First-principles data

| compound | space group | theory | bulk modulus [GPa] |
|---|---|---|---|
| MoNbN | P4/nmm | HSE06 | 323 |